Simulation summary

r2SCAN and r2SCAN+rVV10 gives In3SeF7 (P3m1) an electronic permittivity of 2.39, an ionic permittivity of 2.51, a refractive index of 1.54, a birefringence of 0.090, a reflectance below the gap of 0.046 and an electronic polarisability of 17.2 Å³ per formula unit.
HSE06 + spin-orbit coupling gives SnAg2Te3 (Cmc21) a undoped conductivity over relaxation time (300 K) of 0.00059 ×10¹⁸ per Ω m s, a undoped conductivity over relaxation time (600 K) of 0.060 ×10¹⁸ per Ω m s and a undoped conductivity over relaxation time (900 K) of 0.33 ×10¹⁸ per Ω m s.